Q: What does RPBE//r2SCAN+rVV10 give for a neutral Se atom on Ge's site in Cl-terminated Ge(001)-(2×1) (surface cell area 1.28 nm²) (remark: r2SCAN+rVV10 missed its lab check; includes a rearrangement of the surface; other bonds change too)?
A: The segregation energy from the ninth to the top atomic layer, negative if favourable is -0.75 eV.

Q: What does DD-PBE0 on HSE06 geometries give for the C–C complex (CO–CO) in m-zirconia (charge -1, spin 1/2, on the O site with 4 Zr at a mean 2.21 Å and the O site with 3 Zr at a mean 2.09 Å, about C1 symmetry, nucleus: O with 3 Zr at 2.03 to 2.16 Å, 2.99 Å from the atom with the most spin) (remark: this charge is never the stable one)?
A: The isotropic ¹⁷O hyperfine constant A_iso is -4.25 MHz, the anisotropic ¹⁷O hyperfine coupling constant b (A∥ = a + 2b) is -3.33 MHz, the electric quadrupole interaction constant eQV_zz/h of O-17 is -0.51 MHz and the spin density integrated over the atom's Voronoi cell is 0.028 electrons.

Q: What does LC-ωPBE-D3(BJ)/SMD//B3LYP-D4 give for the aqueous cleavage of the In-O bond of In(OH)2(H2O)-OGa(OH)2(H2O) (a cluster model of an oxide of In, Ga, Zn or Sn, such as IGZO or ITO) by H2O2 (keeping its O-O bond) (3 additional explicit H₂O, etchant at 1 mol L⁻¹, path starting with binding of the new group at the metal center) (remark: this method missed its lab check; includes the metal's uptake of water; the metal may hold too few waters; forms with a further bridge, which can be much lower, were left out)?
A: The ΔG of the reactant complex vs. separated reactants (25 °C) is -40.5 kJ mol⁻¹ and the ΔG(separated reactants → In-O cleavage TS3) at 25 °C is 3.6 kJ mol⁻¹.

Task: estimate the DFT-PBEsol result for Pca2₁ Hf0.5Zr0.5O2 with 12.5% Ti on the cation sites (biaxially strained (-2%) (111) film, one Hf14Zr14Ti4O64 special quasi-random supercell, monodomain state, direction 1 the long axis and direction 3 the polar axis, with P measured from fluorite) (remark: not checked against measurements).
Answer: effective d33 of a film clamped by its substrate, along the film normal -3.18 pm/V

Task: estimate the DFT (r2SCAN) result for a Zn atom (bonded to 4 O; 3.87 Å from the defect) at an O vacancy (charge +2; the missing O was bonded to 1 Ga and 3 Zn; nearest metals Ga at 2.0 Å, Zn at 2.1 Å, Zn at 2.6 Å, Zn at 2.7 Å and Ga at 3.2 Å) in amorphous Ga-Zn-O with Ga:Zn = 1:5 (remark: such values missed their lab check; a learned potential made the glass).
Answer: electric quadrupole interaction constant C_Q(⁶⁷Zn) 26.8 MHz and EFG tensor asymmetry 0.30

Task: estimate the optB88-vdW on rev-vdW-DF2 geometries result for an ordered monolayer of the thiol C8H18S (R-SH → RS* + ½ H2, R = octyl) on bare Pd(111) (4.36 molecules per nm², 2 per cell) (remark: not checked against measurements; r2SCAN+rVV10's magnetism here may be an artefact).
Answer: monolayer formation energy per molecule from the uncoated substrate and the vapor (negative values favorable) -2.36 eV

Task: estimate the HSE06 + transition-state theory with r2SCAN prefactors result for interstitial H in amorphous In-Ga-Sn-Zn oxide (In:Ga:Sn:Zn = 2:1:1:2) (independent structural model 1 with 145 atoms) (remark: a learned potential made the glass; the activation energy is too high, to judge by measurements on In-Ga-Zn oxides).
Answer: effective activation energy of defect diffusion, charge state +1, 100 to 400 °C 1.34 eV and log D_0 (base 10, D_0 in cm²/s) from the Arrhenius relation D = D_0 exp(-E_a/kT), q = +1, 100 to 400 °C -1.2

Q: What does RPBE give for N at the Σ17 (410)[001] symmetric tilt CSL boundary in fcc Cu (1.26 solute atoms/nm²) (remark: the same calculation in r2SCAN missed its lab check)?
A: The ΔE_seg of the lowest-energy segregation site vs. the most stable bulk Cu site (negative = favourable) is -0.84 eV.

Task: estimate the B3LYP-D4/C-PCM result for the intermediate in the aqueous cleavage of the Zr-O bond of Zr(OH)3-OZr(OH)3 (a cluster model of ZrO2) by NH2OH (by its O) (3 further explicit waters, etchant at 1 mol/L, a path on which the metal first binds the new group; at this point: with the bond whole and a new group other than water on the metal).
Answer: d(Zr–O) for the bond to the leaving group 2.166 Å

Q: What does hybrid DFT (HSE06) give for a Ga vacancy near the interface of amorphous Al2O3 on β-Ga2O3(-201) (2.3 Å inside β-phase Ga2O3 from interface #1) (remark: one site in one model; a metastable level; includes a wider rearrangement of the stack; this method missed its lab check)?
A: The Fermi-level position of the +1/0 charge-state crossover above the β-Ga2O3 VBM is 1.78 eV and the Fermi-level position of the 0/-1 charge-state crossover above the β-Ga2O3 VBM is 1.25 eV.

Task: estimate the r2SCAN on r2SCAN+rVV10 geometries result for intact adsorbed TaCl5 on Si(100)-(2×1) with every dimer capped by one NH2 and one H, the NH2 groups aligned on one side of the row (adsorbed at an areal density of 0.85/nm²).
Answer: adsorbate-induced vacuum level shift relative to the adsorbate-free surface 0.87 eV

Task: estimate the rev-vdW-DF2 result for CH3OH(ads) on Cl-precovered Mo(110) with an Cl areal density of 8.9 × 10^14 cm⁻² (1.12 nm² surface supercell).
Answer: net QTAIM charge on the adsorbate -0.01 e, work function shift upon adsorption 0.05 eV and largest harmonic frequency of the adsorbed species 3656 cm-1

Q: What does ωB97M-V/SMD//B3LYP-D4 give for the first transition state in the aqueous cleavage of the Si-O bond of Si(CH2Cl)(CH3)2-OSiH3 (a cluster model of a silylated oxide or low-k film) by HF (3 further explicit waters, etchant at 1 mol/L, associative path; at this point: Si-F forms and 2 H transfers)?
A: The Wiberg bond order between the central Si and the leaving O is 0.48, the IAO atomic charge at the Si centre is 1.53 e, the q_IAO(leaving O) is -1.02 e and the Wiberg bond order of the Si–F bond being formed is 0.32.

Task: estimate the HSE06-D3(BJ) on r2SCAN+rVV10 geometries result for one Ne atom on free-standing monolayer h-BN with a 13-atom hole (the three rings about one B) whose 9 rim atoms each carry one H (remark: r2SCAN+rVV10 missed its lab check on the few such cases measured).
Answer: physical adsorption energy (negative = energetically favorable) -0.051 eV

Task: estimate the TASK result for V_O + S near the interface of a-ZrO2 on a-Al2O3 (a-Al2O3 side of interface 1, d = 0.1 Å) (remark: one site in one model; a metastable level in HSE06; the passivant doesn't stay bonded at the defect; the defect moves or rebonds away from this site; includes a wider rearrangement of the stack; an unsure charge correction; the same calculation in HSE06 missed its lab check).
Answer: +6/+5 CTL referenced to the VBM of amorphous ZrO2 2.49 eV

Task: estimate the DFT (r2SCAN) result for an As atom with a dangling bond and two back bonds to Ga near the boundary between Al2O3 and As-terminated (001) GaAs (0.7 Å into the GaAs from interface 1, the upper As-terminated (001) face of GaAs against Al2O3, total charge 0, reaction: among the atoms of As• + HCl, a step that breaks Cl-H and forms As-H and Al-Cl) (remark: one path at one site in one model; a more direct path may be much lower; only H's modes are counted; not checked against measurements).
Answer: zero-point energy correction to the forward activation energy, with hydrogen -0.032 eV, ZPE correction to the forward barrier (D) -0.023 eV, zero-point shift of the backward barrier, protium -0.071 eV, ΔZPE of the reverse barrier with deuterium -0.050 eV, ZPE(final state) − ZPE(initial state), H isotope 0.039 eV and ZPE correction to the reaction energy (D) 0.028 eV

Task: estimate the r2SCAN+rVV10 result for a Ti atom (in C6H18N3Ti; bonded to 3 N, and to O of the surface) of the adsorbed product of the step O-H* + Ti(NMe2)4 → O-Ti(NMe2)3* + HNMe2 on Y2O3(111) (bixbyite, hydroxylated, bridging OH: 3.1 nm⁻²) (adsorbed at an areal density of 0.52/nm²) (remark: the product may have lower forms).
Answer: smallest bonded Ti–N distance 1.90 Å, longest Ti–N bond 2.03 Å, adsorbate–surface Ti–O bond length 1.71 Å and vertical distance above the highest heavy atom of the adsorbate-free surface 1.6 Å

Task: estimate the hybrid DFT (HSE06) result for a Ni substitutional on Zn (NiZn) in zinc-blende ZnTe (lowest-energy configuration for each charge state) (remark: not checked against measurements).
Answer: Fermi level above E_V at which the stable charge state changes between 0 and -1, for a hydrostatic volume change of -1.5% 1.009 eV, Fermi level above E_V at which the stable charge state changes between 0 and -1, for a hydrostatic volume change of +1.5% 1.050 eV, (0/-1) transition level above the valence band maximum under -2% biaxial (001) in-plane strain, for the lowest-energy orientation 0.954 eV, (0/-1) transition level above the valence band maximum under +2% biaxial (001) in-plane strain, for the lowest-energy orientation 0.966 eV, defect level E(0/-1) − E_v in the most stable orientation, uniaxially stressed along [110] to -1% strain 0.979 eV and defect level E(0/-1) − E_v in the most stable orientation, uniaxially stressed along [110] to +1% strain 1.025 eV

Task: estimate the DFT-PBEsol result for (Sc, Sb) co-doped rutile TiO2 with 1 Sc and 1 Sb on Ti sites in 16 formula units (lowest-energy configuration found, zero stress, Fmm2, ideal rutile axes a ≤ b) (remark: not checked against measurements; functionals disagree on whether it's polar; the cell is polar, so this may be a frozen ferroelectric's response; undoped rutile TiO2 comes out much too soft; includes local shifts around the defects).
Answer: formal-charge ionic polarization 10.2 μC cm⁻²

Task: estimate the B3LYP-D4/C-PCM with 12 explicit outer waters result for the aqueous [Ce(C2H6O7P2)(H2O)7]²⁺ ion (tricapped trigonal prismatic, singlet, ligand bound by 2 phosphoryl O, protonated at alcohol O and phosphoryl O ×2; ligand, in any protonation state: 1-hydroxyethane-1,1-diphosphonate).
Answer: average Ce–O(phosphoryl) bond length 2.209 Å, mean Ce–O(aqua) distance 2.541 Å, number of solute–H···OH₂ hydrogen bonds to the outer waters 13 and count of accepted hydrogen bonds from outer-sphere water 6

Task: estimate the ωB97M-V/SMD//B3LYP-D4 result for the aqueous cleavage of the Ge-O bond of Ge(GeH3)(OH)2-OGeH3 (a cluster model of germanium's native oxide) by H2O2 (keeping its O-O bond) (plus 3 explicit H2O, etchant conc. 1 M, proceeding associatively) (remark: this method missed its lab check).
Answer: ΔG of the reactant complex vs. separated reactants (25 °C) 19.5 kJ mol⁻¹, ΔG for forming the first intermediate, an adduct, from the separate reactants at 25 °C 82.5 kJ mol⁻¹, ΔG(IM2) relative to isolated reactants (adduct, T = 25 °C) 45.7 kJ mol⁻¹ and G(product complex) − G(separated reactants) at 25 °C 32.3 kJ mol⁻¹

Task: estimate the RPBE on r2SCAN geometries result for interstitial Sb in RuSi in Pm-3m (remark: not checked against measurements; it pushes an atom of Si off its site).
Answer: E_sol(Sb) vs. bulk Sb 8.40 eV

Q: What does rev-vdW-DF2 give for adsorbed atomic F on Si-terminated, (112)-oriented tetragonal WSi2 predosed with O to a coverage of 12.9 × 10¹⁴ atoms/cm² (1.24 nm² surface supercell) (remark: the surface itself rearranges; may include a further rebuilding of the surface)?
A: The minimum adsorbate–surface F–Si distance is 1.58 Å.

Q: What does ωB97X-D3(BJ) give for the reactant complex of the gas-phase protolysis Hf(N(CH3)2)3Cp + HCOOH → Hf(N(CH3)2)3(HCOO) + CpH (spin singlet)?
A: The entropy relative to the separated reactants at 298 K and 1 bar is -180.5 J/(mol K), the length of the additional N-H bond between the two reactants is 1.53 Å, the N–H Mayer BO (additional inter-reactant bond) is 0.22 and the sum of Hirshfeld charges on the atoms of the first reactant is 0.16 e.